Calculated properties

According to r2SCAN+rVV10, the reaction [C2H5S]* + Mo(CO)6 → [C2H5S]Mo(CO)5* + CO at a full inhibitor layer of ethanethiol (bound by EtSH → C2H5S* + ½ H2; 5.0 per nm²) on bare TiN(100) (1.78 nm² cell) (remark: not checked against measurements; an unconfirmed saddle; other bonds change too) has an E_TS relative to the separated reactants of 1.09 eV.
At the transition-state theory on rev-vdW-DF2//r2SCAN+rVV10 level, the reaction C5H14NSi* → CH2* + C4H12NSi* at a full inhibitor layer of (dimethylamino)trimethylsilane (bound by SiMe3(NMe2) → SiC5H14N* + ½ H2; 1.9 per nm²) on clean (0001) surface of ruthenium (1.57 nm² periodic slab model) (remark: r2SCAN+rVV10 missed its lab check on layers' densities and losses; a lower path may exist; faster ways of decomposing weren't searched; the product can fall back, so it assumes a further step that takes 1 s; the products may lie far above their lowest places; with estimated vibrations) shows a log10 of the net rate per site in s⁻¹ at 150 °C, ignoring competing reactions of 2.5, a log10 of the net rate per site in s⁻¹ at 250 °C, ignoring competing reactions of 1.9, a log10 of the net rate per site in s⁻¹ at 350 °C, ignoring competing reactions of 1.5 and a log10 of the net rate per site in s⁻¹ at 450 °C, ignoring competing reactions of 1.2.
At the rev-vdW-DF2//r2SCAN+rVV10 level, the reaction O-[C3H9Si]* + LaCp3 → O-La(C5H5)2* + [C3H9Si]C5H5 (LaCp3 = tris(cyclopentadienyl)lanthanum) at a full inhibitor layer of (dimethylamino)trimethylsilane (bound by SiMe3(NMe2) + H* → SiC3H9* + C2H7N; 2.8 per nm²), less one molecule per cell, on amorphous SiO2 with 4.1 OH/nm² (1.45 nm² periodic slab model) (remark: not checked against measurements; one patch of a glass that a learned potential made; the slab has a lower form) shows an E_TS relative to the separated reactants of 2.26 eV, an E_a from the adsorbed state of 3.09 eV, an adsorbed-product state energy with respect to the isolated reactants of 0.88 eV and an E(separated products) − E(separated reactants) of 0.58 eV.
At the transition-state theory on optB88-vdW//r2SCAN+rVV10 level, the reaction [C2H5O]* + Mo(cht)(CO)3 → [C2H5O]Mo(cht)(CO)2* + CO (Mo(cht)(CO)3 = tricarbonyl(cycloheptatriene)molybdenum) at a full inhibitor layer of ethanol (bound by EtOH → C2H5O* + ½ H2; 6.7 per nm²) on clean (110) surface of tungsten (1.48 nm² slab cell, gas phase at 10 Pa) (remark: not checked against measurements; from a constrained structure, not a true saddle; the final products' energy is unknown; with estimated vibrations) shows a log10 of the net rate per site in s⁻¹ at 150 °C, ignoring competing reactions of -51.5, a log10 of the net rate per site in s⁻¹ at 250 °C, ignoring competing reactions of -42.5 and a log10 of the net rate per site in s⁻¹ at 350 °C, ignoring competing reactions of -36.4.
At the r2SCAN+rVV10 level, the reaction O-H* + ZnEt2 → O-ZnEt* + C2H6 (ZnEt2 = diethylzinc) at a full inhibitor layer of aniline (bound by aniline + OH* → C6H6N* + H2O; 4.2 per nm²) on amorphous HfO2 with 6.7 OH/nm² (1.19 nm² periodic slab model) (remark: one patch of a glass that a learned potential made) shows a Bader atomic charge of the O atom taking part in the reaction, at the transition state of -1.30 e, a Bader atomic charge of the H atom taking part in the reaction, at the transition state of 0.41 e, a Bader atomic charge of the Zn atom taking part in the reaction, at the transition state of 0.91 e and a Bader atomic charge of the C atom taking part in the reaction, at the transition state of -0.36 e.
At the rev-vdW-DF2//r2SCAN+rVV10 level, the reaction SiH3(NSi2H6) → SiH2(NSi2H6)* + H* at a full inhibitor layer of aniline (bound by aniline → C6H6N* + ½ H2; 5.4 per nm²), less one molecule per cell, on clean (111) surface of copper (1.48 nm² periodic slab model) (remark: not checked against measurements) shows an adsorbed-product state energy with respect to the isolated reactants of 0.04 eV.